First-principles data

With DD-PBE0 on HSE06 geometries, we obtain for Ca on Al's site next to Cl on O's site in α-Al2O3 (space group R-3c) (charge +1, spin 1/2, about C1 symmetry, nucleus: Cl with 3 Al at 2.13 to 2.24 Å and 1 Ca at 2.51 Å, part of the defect, 6.03 Å from the atom with the most spin) (remark: the isotropic part lacks core polarization) an isotropic hyperfine parameter A_iso of chlorine-35 of 0.47 MHz and an anisotropic ³⁵Cl hyperfine parameter b (A∥ = a + 2b) of 0.44 MHz.
Calculations on the F_i–Cl_O complex in monoclinic ZrO2 (space group P2_1/c) (charge +1, spin 1/2, on the O site with 3 Zr at a mean 2.09 Å, about C1 symmetry, nucleus: Cl with 1 O at 2.21 Å, 4 Zr at 2.47 to 2.92 Å and 1 F at 2.49 Å, part of the defect, 2.21 Å from the atom with the most spin) with r2SCAN on HSE06 geometries (remark: this charge is never the stable one; the isotropic part lacks core polarization; in a test radical the isotropic part was over 25% off the all-electron value) yield an isotropic hyperfine parameter A_iso of chlorine-35 of 93.5 MHz and an anisotropic ³⁵Cl hyperfine parameter b (A∥ = a + 2b) of 49.4 MHz.